| crystal | space group | case | theory | remark | result |
|---|---|---|---|---|---|
| Nb2CN | P-6m2 | Si substituting for C, 1 in 8 | HSE06 | - | energy of substitution 4.22 eV |
| monoclinic NbWMo2Te8 (niobium tungsten molybdenum telluride) | Pm | Se replacing Te (SeTe) (site 7 of 8), 1 in every 32 substituted | HSE06+D3(BJ) | doubtful: it includes the strain energy of another functional's geometry | energy of substitution -0.30 eV |
| tetragonal Ta-Rh-Ni-Zn compound TaRhNiZn | I-4m2 | (100) slab, 7.7 Å thin film | r²SCAN | - | work function 4.64 eV |
| orthorhombic RuB2 (ruthenium diboride) | Pmmn | (110) slab, 9.7 Å thin film | MS0 | doubtful: it includes the strain energy of another functional's geometry | surface energy per unit area 2.26 J/m^2 |
| tetragonal Ca-Mg-Ga compound CaMgGa2 | P4/mmm | Ag replacing Mg (AgMg), 1 in every 8 substituted | PBEsol+SOC | - | DOS within ~0.4 eV of E_F 0.336 states/eV per atom |
| tetragonal BaNi2SnSb (barium nickel tin antimonide) | P4/nmm | neutral Sb vacancy defect (VSb), 30-atom cell, μ_i = μ_i(pure element) | GAM | doubtful: it includes the strain energy of another functional's geometry | defect formation enthalpy ΔH_f 1.81 eV |
| AuSn4 | - | (010) film, about 12 Å thick | LDA | doubtful | DOS within ~0.2 eV of E_F 0.526 states/eV per atom |
| tetragonal BeHg3Te4 (beryllium mercury telluride) | I-42m | (100) slab, 12.6 Å thin film | PBEsol | doubtful: the cells may differ in a second way, such as a distortion that only some of them made, so their differences needn't come from the stated change | ionisation energy 5.04 eV |
| trigonal Hf2TiSnS8 (hafnium titanium tin sulfide) | P3m1 | - | M08-HX | - | calculated widest DOS gap near the Fermi level E_F 3.906 eV; calculated gap between the highest occupied and lowest unoccupied levels 3.906 eV |
| IrAl3 | Cmcm | - | LDA | doubtful: it includes the strain energy of another functional's geometry | formation energy -0.63 eV atom⁻¹ |
| tetragonal LaIr2Ge2 (lanthanum iridium germanide) | P4/nmm | neutral Ge vacancy defect (VGe) (5-fold site), simulation box of 30 atoms | LDA | - | DOS within ~0.4 eV of E_F 0.558 states/eV per atom |
| monoclinic Pt-Cu compound Pt2Cu3 | Pm | neutral Cu vacancy defect (VCu) (site 5 of 6), 30-atom supercell, Cu-rich conditions | PET-MAD-S 1.6 (machine-learned potential) | - | defect formation enthalpy ΔH_f 1.37 eV |